Calculated properties

According to r2SCAN meta-GGA, WC (P-6m2, No. 187) (WC-type, [0001] tension under a constant hydrostatic pressure of 8 GPa, other stress components relaxed, stress and strain relative to the hydrostatic state) (remark: past the first instability in r2SCAN) has a transverse strain (perpendicular to the load and to [2-1-10], at 30% tensile strain) of -4.7 %, a transverse strain (perpendicular to the load and to [2-1-10], at 32.5% tensile strain) of -5.1 % and a transverse strain (perpendicular to the load and to [2-1-10], at 35% tensile strain) of -5.6 %.
According to r2SCAN meta-GGA, Al3Sc (Pm-3m) (L12 structure, under a constant hydrostatic pressure of 8 GPa, in tension along [111], other stresses relaxed, stress and strain counted from the hydrostatic state) has a transverse strain (along [1-10], at 30% tensile strain) of -2.2 %, a transverse strain (along [1-10], at 32.5% tensile strain) of -2.3 % and a transverse strain (along [1-10], at 35% tensile strain) of -2.3 %.
According to r²SCAN+rVV10, WS2 (P63/mmc, No. 194) (2H structure, tensile strain applied along [2-1-10], other strain components free to relax) (remark: the structure may change to another form before the highest stress) has a transverse strain (along [0001], at 20% tensile strain) of -5.4 %, a transverse strain (along [0001], at 22.5% tensile strain) of -5.9 % and a transverse strain (along [0001], at 25% tensile strain) of -6.2 %.
At the r2SCAN meta-GGA level, an ordered alloy with Sb substituting for 1 of 16 Ru atoms in Ru (P63/mmc, No. 194) (charge-neutral Ru15Sb cell with P-6m2 symmetry, under [0001] uniaxial tensile stress, remaining stresses zero) (remark: run without spin, though a magnetic state lies lower at the highest stress) shows a transverse strain (perpendicular to the load and to [2-1-10], at 1% tensile strain) of -0.2 %, a transverse strain (perpendicular to the load and to [2-1-10], at 2.5% tensile strain) of -0.6 %, a transverse strain (perpendicular to the load and to [2-1-10], at 5% tensile strain) of -1.0 %, a transverse strain (perpendicular to the load and to [2-1-10], at 7.5% tensile strain) of -1.5 %, a transverse strain (perpendicular to the load and to [2-1-10], at 8.8% tensile strain) of -1.7 % and a transverse strain (perpendicular to the load and to [2-1-10], at 10% tensile strain) of -1.9 %.
According to r2SCAN meta-GGA, SiC (F-43m) (in tension along [211], other stresses relaxed) has a transverse strain (along [01-1], at 15% tensile strain) of -1.4 %, a transverse strain (along [01-1], at 17.5% tensile strain) of -1.4 %, a transverse strain (along [01-1], at 18.8% tensile strain) of -1.3 % and a transverse strain (along [01-1], at 20% tensile strain) of -1.3 %.
At the r2SCAN meta-GGA level, Cu3Sn (Pmmn, No. 59) (D0ₐ-type (b < c < a), uniaxial tensile stress along [001]) shows a transverse strain (along [100], at 1% tensile strain) of -0.3 %, a transverse strain (along [100], at 2.5% tensile strain) of -0.7 %, a transverse strain (along [100], at 5% tensile strain) of -1.3 %, a transverse strain (along [100], at 7.5% tensile strain) of -1.8 %, a transverse strain (along [100], at 10% tensile strain) of -2.4 % and a transverse strain (along [100], at 12.5% tensile strain) of -3.0 %.
At the r2SCAN meta-GGA level, BaZrO3 (Pm-3m, No. 221) (cubic perovskite phase, loaded in tension along [111] under uniaxial-stress conditions) shows a transverse strain (along [1-10], at 1% tensile strain) of -0.3 %, a transverse strain (along [1-10], at 2.5% tensile strain) of -0.7 % and a transverse strain (along [1-10], at 5% tensile strain) of -1.3 %.
According to r2SCAN meta-GGA, PtAl2 (Fm-3m, No. 225) (C1 (fluorite) structure, fully relaxed tensile deformation in the [221] direction) has a transverse strain (perpendicular to the load and to [1-10], at 1% tensile strain) of -0.4 %, a transverse strain (perpendicular to the load and to [1-10], at 2.5% tensile strain) of -1.0 %, a transverse strain (perpendicular to the load and to [1-10], at 5% tensile strain) of -2.0 %, a transverse strain (perpendicular to the load and to [1-10], at 7.5% tensile strain) of -3.1 % and a transverse strain (perpendicular to the load and to [1-10], at 10% tensile strain) of -5.1 %.